Calculated properties

According to PBEsol ΔSCF on r2SCAN+rVV10 geometries, a surface Hf atom (bonded to 6 O, and to Se of the adsorbate; 3.3 Å below the adsorbate-free surface's top heavy atom) beside intact adsorbed H2Se on amorphous HfO2 surface with OH at an areal density of 6.7 nm⁻² (coverage 0.84 per nm²) (remark: its lab check passed, but had no case like this; one small patch, and a learned potential made the glass; its calibration, in a metal, may not carry over; less sure for a transition metal in a compound) has a Hf 4f7/2 binding energy (referenced to the vacuum level of the adsorbate-free surface, calibrated to one measured line) of 20.39 eV.